Computed values

We ran harmonic transition-state theory on rev-vdW-DF2 on the reaction CH3C(O)CHCCH* → CH3CCHCCH* + O* on Al/Ir-terminated IrAl(110) (remark: this method missed its lab check on barriers) and found that its 200 °C forward rate constant, log10(k/s⁻¹) is 1.9, its 300 °C forward rate constant, log10(k/s⁻¹) is 3.8, its 400 °C forward rate constant, log10(k/s⁻¹) is 5.0 and its log10 k_b (s⁻¹ per site, unit coverages) at 300 °C is 3.8.
When CaAuBi in F-43m (r2SCAN structure) is calculated with LAK (remark: without dispersion, so weakly bound layers or chains may lie too far apart), the ρ₀λ product (constant mean free path approximation) is 137 ×10⁻¹⁶ Ω m².
We ran r2SCAN (VASP) on Zr on Ga's site at the antiphase boundary on (110) in GaP (gallium phosphide) in F-43m (after sliding sideways from the ideal structure, charge +1) (remark: not checked against measurements; the reference site may not be converged) and found that its segregation energy at the site closest to the fault plane (negative = bound) is 0.577 eV and its E_seg at the most stable site near the fault, negative for binding is -0.138 eV.
When an O atom (bonded to 3 In and 1 Zn; 2.81 Å from the defect) at an O vacancy (charge +2; the missing O was bonded to 4 In; nearest metals In at 2.3 Å, In at 2.4 Å, In at 2.5 Å, In at 2.6 Å and In at 3.6 Å) in amorphous In-Ga-Zn oxide (In:Ga:Zn = 3:1:1) is calculated with r2SCAN meta-GGA (remark: such values missed their lab check; a learned potential made the glass), the C_Q(¹⁷O) is 4.53 MHz and the EFG asymmetry parameter η is 0.58.
When the first intermediate in the aqueous cleavage of the Si-O bond of Si(NH2)(OH)2-OSiH3 (a cluster model of silicon oxynitride) by HF2⁻ (3 further explicit waters, etchant at 1 mol/L, associative path; at this point: adduct) is calculated with B3LYP-D4/C-PCM, the r(Si–O_leaving) is 1.668 angstrom, the new Si–F bond length is 1.716 angstrom and the entering group–reaction centre–leaving group bond angle is 92 deg.
We ran r2SCAN+rVV10//rev-vdW-DF2 on the loss of one H atom from adsorbed SiHCl to the Ir(111) surface, leaving SiCl* and H* (remark: the same calculation in rev-vdW-DF2 missed its lab check; the saddle is mainly another motion than the bond's breaking) and found that its activation barrier relative to the adsorbed reactant is 0.23 eV.
We ran rev-vdW-DF2 on CH3CH2OH* + F* → CH3CH2O* + HF* on Ru(0001) and found that its O-H bond length in the transition state (breaking bond) is 2.06 angstrom, its r(H···F) of the newly forming bond in the transition structure is 0.96 angstrom, its magnitude of the imaginary vibrational wavenumber at the saddle point, slab kept rigid is 242 cm^-1, its total net Bader charge of the adsorbed species in the TS geometry is -0.55 e and its zero-point energy correction to the forward activation energy is -0.05 eV.
When Fe_Al in YAl3N4 in Cm (an ordered alloy, on the 2a site with 4 N neighbours at a mean 1.96 Å, with the pure elements as reservoirs) is calculated with rev-vdW-DF2 with HSE06 band edges (remark: not checked against measurements), the formation energy for E_F in the middle of the band gap is 3.29 eV and the preferred defect charge q with the electron chemical potential at mid-gap is 0.00 e.
When an O atom (bonded to 1 In, 1 Ga and 1 Zn; 3.52 Å from the defect) at interstitial H (charge -1; as H on metal; nearest metals Zn at 1.7 Å, In at 1.8 Å, Ga at 2.5 Å, Zn at 3.3 Å and Zn at 3.3 Å) in amorphous InGaZnO4 generated with a cooling rate of 270 K/ps is calculated with r2SCAN meta-GGA (remark: not checked against measurements; a learned potential made the glass; usually not the lowest form at this charge; without the cell's charged background, about 0.2 eV higher per unit of positive charge; with the core hole its sign may differ), the initial-state O 1s core-level binding energy shift relative to the O average in the defect-free film is -0.46 eV and the initial-state chemical shift of the O 1s XPS binding energy from the same atom's defect-free value is 0.16 eV.
We ran r2SCAN meta-GGA on an extra Cd atom in fluorosilicate glass (SiOF) with 7% F (charge 0, mean over cells) (remark: the glass is a bond-switching model) and found that its Q_Bader(Cd) at the saddle point of the migration path is 0.17 e, its saddle-point net spin moment for migration is 0 μB, its nearest-neighbour distance of Cd at the migration saddle point is 2.74 angstrom and its strain energy of the amorphous host at the migration saddle point is 0.56 eV.
When RhH(CO)4 + AlCl3 → RhCl(CO)4 + AlHCl2 (gas-phase ligand exchange) is calculated with collision-limit rate theory on ωB97M-V//ωB97X-D3(BJ) (remark: not checked against measurements; no saddle was found, and the real rate may be far lower), the common logarithm of an upper bound on the second-order rate coefficient in cm³ molecule⁻¹ s⁻¹ at 100 °C in the infinite-pressure limit is -28.4, the common logarithm of an upper bound on the second-order rate coefficient in cm³ molecule⁻¹ s⁻¹ at 200 °C in the infinite-pressure limit is -24.2, the common logarithm of an upper bound on the second-order rate coefficient in cm³ molecule⁻¹ s⁻¹ at 300 °C in the infinite-pressure limit is -21.5 and the common logarithm of an upper bound on the second-order rate coefficient in cm³ molecule⁻¹ s⁻¹ at 400 °C in the infinite-pressure limit is -19.6.
When the WSe2/MoSe2/MoSe2 heterotrilayer (top to bottom) with stacking order AbA BaB AbA (sites lettered from the bottom, anions in capitals, strained to a common lattice) is calculated with optB86b-vdW (remark: not checked against measurements), the unit cell length a is 3.293 angstrom, the interlayer binding energy E_b per interface is 25.35 meV Å⁻², the dipole potential step (upper vacuum relative to lower vacuum) is 39.5 mV and the out-of-plane 2D polarization (positive upward) is 0.350 pC/m.
We ran LAK on r2SCAN geometries on an O atom (bonded to 4 In; 2.77 Å from the defect) at an O vacancy holding two H (charge +2; as one H on metal and a hydroxyl; the missing O was bonded to 1 In and 2 Ga; nearest metals Ga at 1.6 Å, In at 2.1 Å, Ga at 2.7 Å, Ga at 3.0 Å and In at 3.2 Å) in amorphous In-Ga oxide (In:Ga = 1:1) (remark: such values missed their lab check; a learned potential made the glass; the sign means little, as η is near 1) and found that its C_Q(¹⁷O) is 1.88 MHz.
When MgPd2 in Pnma (r2SCAN structure, axes b < a < c) is calculated with r2SCAN + spin-orbit coupling + Boltzmann transport with a constant mean free path (remark: not checked against measurements), the orbital MR (B ⊥ I, Bλ = 100 T nm, three-axis average) is 3.0 %, the orbital MR (B ⊥ I, Bλ = 1000 T nm, three-axis average) is 60 %, the orbital LMR at B × MFP = 100 T nm (mean of three axes) is 1.0 % and the orbital LMR at B × MFP = 1000 T nm (mean of three axes) is 14 %.
We ran r2SCAN+rVV10 on Mo(CO)6/(2×1)-O/W(110) with half a monolayer of threefold-site O (coverage 0.88 per nm², intact) (remark: at best metastable, as a reacted form is lower in r2SCAN+rVV10; a bond of the surface opens) and found that its substrate deformation energy E_def,sub is 1.22 eV, its adsorbate preparation energy is 8.05 eV, its ΔE_int of the deformed adsorbate and slab is -10.67 eV and its nonlocal correlation contribution to the adsorption energy (dispersion) is -1.04 eV.
We ran HSE06+rVV10 on r2SCAN+rVV10 geometries on Sb (single atom) / free-standing pristine 1L InSe (remark: not checked against measurements; assumes that the spin changes freely) and found that its energy barrier for passing through the monolayer from the landing site is 1.01 eV.
We ran r2SCAN-D4//ωB97X-D3(BJ) on gaseous MoCpBr⁻ (doublet, anion of: bromo(cyclopentadienyl)molybdenum) and found that its electronic energy of the sextet relative to the doublet is -0.01 eV.
We ran ωB97M-V//ωB97X-D3(BJ) on gaseous TaCl2(NH2) (name: amidodichlorotantalum) (remark: a ground state's spin is unsure; spin-contaminated) and found that its Ta 5d character of the vertically ionized orbital is 71 %, its Ta 6s character of the vertically ionized orbital is 25 % and its hole-orbital RMS radius (vertical ionisation) is 1.5 angstrom.
When an O atom (neighbours Ga at 1.82 Å (which has 3 O), Zn at 1.93 Å (4 O), Zn at 1.93 Å (4 O); 2.76 Å from the defect) at an O vacancy (charge +1; the missing O was bonded to 1 In, 1 Ga and 1 Zn; nearest metals Ga at 1.7 Å, In at 2.3 Å, Zn at 2.4 Å, In at 2.9 Å and Zn at 3.2 Å) in amorphous In-Ga-Zn-O (In:Ga:Zn = 4:2:3) is calculated with r2SCAN meta-GGA (remark: not checked against measurements; a learned potential made the glass; it may ionize in a larger cell; this form is never the stable one in HSE06), the A_iso(¹⁷O) is -64.7 MHz, the principal ¹⁷O hyperfine coupling constant of smallest magnitude is -55.5 MHz, the principal ¹⁷O hyperfine coupling constant of intermediate magnitude is -55.8 MHz and the ¹⁷O HFC tensor principal value of greatest magnitude is -82.9 MHz.
When Zn-Zr co-doped wurtzite AlN with 16.7% Zn and 16.7% Zr on the cation sites ((0001) film at -2% biaxial strain, one quasi-random Al32Zn8Zr8N48 cell) is calculated with r2SCAN meta-GGA (remark: the same calculation in r2SCAN+rVV10 missed its lab check), the ε∞ (E ⊥ c) is 5.21 and the ε∞ (E ∥ c) is 5.42.
We ran TASK on interstitial hydrogen near the interface between amorphous HfO2 and the underlying amorphous SiO2 (2.5 Å into the amorphous SiO2 from interface 2, bonded to 1 O at charge +1, bonded to 1 Si at charge -1) (remark: one site in one model; a metastable level in HSE06; includes a wider rearrangement of the stack; the H stays a proton, with its electrons on the stack's own atoms; not converged with the cell's size; the same calculation in HSE06 missed its lab check) and found that its thermodynamic transition level ε(0/-1) relative to the valence band maximum of amorphous HfO2 is 1.36 eV.
We ran scalar-relativistic r2SCAN on an isolated pair of neutral P and Tc atoms (lowest electronic state found, spin-unrestricted) and found that its ⟨S²⟩(R = 1.8 Å) is 2.04 and its ⟨S²⟩(R = 2 Å) is 6.16.
When the elementary step AlH2* + CuI* → AlH2I* + Cu* on Al-terminated θ-CuAl2(001) is calculated with rev-vdW-DF2 (remark: this method missed its lab check; the surface itself rearranges), the E_a relative to separately adsorbed reactants is 0.49 eV.
When an isolated pair of neutral P and K atoms (lowest electronic state found) is calculated with scalar-relativistic r2SCAN, the relative energy E_rel of the second-lowest vs. the lowest electronic configuration found at 2 Å is 0.12 eV, the relative energy E_rel of the second-lowest vs. the lowest electronic configuration found at 2.2 Å is 0.72 eV, the relative energy E_rel of the second-lowest vs. the lowest electronic configuration found at 2.4 Å is 0.32 eV and the relative energy E_rel of the second-lowest vs. the lowest electronic configuration found at 2.6 Å is 0.01 eV.
When monoclinic (P21/c) HfO2 with La on 12.5% of the cation sites and W on 6.25% of the cation sites (stress-free, one quasi-random Hf26La4W2O64 cell) is calculated with r2SCAN+rVV10 (remark: the monoclinic phase is strongly distorted), the average AIM (Bader) charge of La is 2.16 e, the average AIM (Bader) charge of Hf is 2.72 e, the average AIM (Bader) charge of W is 3.16 e and the average AIM (Bader) charge of O is -1.34 e.
We ran r2SCAN+rVV10 on Gd-doped wurtzite AlN with Gd on 33.3% of cation sites ((0001) film at +1% biaxial strain, one quasi-random Al32Gd16N48 cell, lowest unconstrained path found for polarization reversal in 48 formula units) (remark: 4f levels left out) and found that its average volume per cation in the transition-state structure is 26.35 Å³, its c/a ratio at the transition state is 1.571 and its calculated bandgap energy (at the transition state) is 2.69 eV.
When Lu-doped wurtzite GaN with Lu on 8.33% of cation sites ((0001) film at -2% biaxial strain, one quasi-random Ga44Lu4N48 cell, single domain) is calculated with r2SCAN+rVV10 (remark: not checked against measurements), the piezoelectric stress coefficient e33 is 0.67 C/m2, the piezoelectric stress coefficient e31 is -0.62 C/m2, the piezoelectric stress coefficient e15 is -0.42 C/m2 and the piezoelectric modulus e31,f of a laterally clamped film is -0.83 C/m2.
We ran r2SCAN meta-GGA on H_i-O_i in zinc-blende SiGe (an ordered alloy, charge -1, Cs symmetry, atom: the defect's O, with 1 Si and 1 Ge as neighbours) and found that its valence angle ∠(Si–O–Ge) is 121 deg.
We ran DD-RSH-CAM on H_N in wurtzite aluminum nitride in P63mc and found that its max. stable charge state q is 2 e and its lowest stable charge state is -2 e.
We ran a collision-limit estimate on r2SCAN-D4//PBE0-D3(BJ) with Lindemann falloff on the gas-phase reaction HBr → Br + H (remark: not checked against measurements) and found that its log k upper limit (base 10, k in s⁻¹) at 300 °C and 100 Pa N2 is -25.7.
When interstitial hydrogen in amorphous indium zinc oxide (In:Zn = 2:1) (168-atom sample no. 4) is calculated with HISS (remark: a learned potential made the glass; the activation energy is too high, to judge by measurements), the percolation barrier for migration, referenced to the deepest site, charge +1 is 1.36 eV.
We ran r2SCAN with HSE06 band edges on P on O's site in B-Ta2O5 in C2/c (on the 8f site with 2 Ta neighbours at a mean 1.92 Å) (remark: such peaks were too low in GaN; this method missed its lab check on levels) and found that its peak emission energy E_em for hole capture at charge -1 (if radiative) is 2.47 eV.